Simulation summary

RbSeO2F [P21/m], biaxially strained by +1.6% in the (001) plane | HSE06 (remark: doubtful) | average electron effective mass 1.23 m_e
HgMg2S2Te [I-4m2] | r²SCAN | average electron effective mass 0.21 m_e
Na2PbSiSe4 [I-42m] | MVS | average electron effective mass 0.50 m_e
Cd4SnSiO8 [P3m1] | optPBE-vdW | average electron effective mass 0.23 m_e
Hg3GeO4 [P1], biaxially strained by -0.75% in the (100) plane | rev-vdW-DF2 | average electron effective mass 0.59 m_e
NaCsBr2 [P4/nmm], biaxially strained by -1.5% in the (001) plane | PBEsol | average electron effective mass 0.35 m_e
Zn2SnMgO4 [P2/m] | r²SCAN | average electron effective mass 0.45 m_e
Mg2SeS [Pmc21] | AM05 | average electron effective mass 0.23 m_e
La4Cu4O4SSe3 [P4mm], +1.6% uniaxial strain along [110], other dimensions held | PBEsol | average electron effective mass 0.55 m_e
zinc-blende beryllium telluride, +1.2% [110] uniaxial strain | HSE06 | average electron effective mass 0.35 m_e
Hg4SnZnS2Se4 [Cm] | PBEsol | average electron effective mass 0.24 m_e
V2AgScO7 [C2] | r²SCAN | average electron effective mass 2.00 m_e
TaBiCa2O6 [C2/m] | PBEsol | average electron effective mass 0.47 m_e
ZnLi2Br2I2 [P1] | SG4 | average electron effective mass 0.38 m_e
AgNCO [Cm] | LDA+U | average electron effective mass 1.10 m_e
krypton [Fm-3m] | MS-PBEl | average electron effective mass 0.55 m_e; vs experimental value: Kr (solid, Fm-3m): electron mass 0.5 m_e (from Wannier series of methyl iodide impurity, impurity absorption spectra)